First-principles data

Compound & Symmetry & System & Theory & Theoretical bandgap energy [eV] \\
\hline
monoclinic Si$_3$C$_2$ & Cm & (001) in-plane biaxial strain of +1.6% & r2SCAN+D4 & 0.00 \\
AgCdGaSe3 & Cm & - & LDA & 0.00 \\
tetragonal Ag$_2$HgGeSe$_4$ & I$\bar{4}$ & - & optB88-vdW & 0.00 \\
rhombohedral AlB$_4$N$_4$P & R3m & +3.6% [11$\bar{2}$0]/[1$\bar{1}$00] shear strain & rev-vdW-DF2 & 0.00 \\
SnSi4Ge2C & Cm & -1.5% biaxial strain in the (001) plane & r²SCAN & 0.00 \\
tetragonal SrCd$_4$ & I4/mmm & lattice fixed to that of SrIn$_4$ & LDA & 0.00 \\
tetragonal LiCu$_2$VS$_4$ & P$\bar{4}$2m & - & HSE06 & 1.95 \\
rhombohedral Er$_2$BiTe & R$\bar{3}$m & 1.5 GPa & HSE06 & 0.00 \\
rhombohedral Ba$_3$Ta$_2$O$_8$ & R$\bar{3}$m & - & HSEsol & 5.92 \\
orthorhombic Ge$_2$N$_2$O & Imm2 & (001) in-plane biaxial strain of +0.8% & SCAN0 & 5.01 \\
cubic YScCdAg & F$\bar{4}$3m & - & LDA (VWN) & 0.00 \\
RbScTeSe & P1 & - & PBEsol & 0.94 \\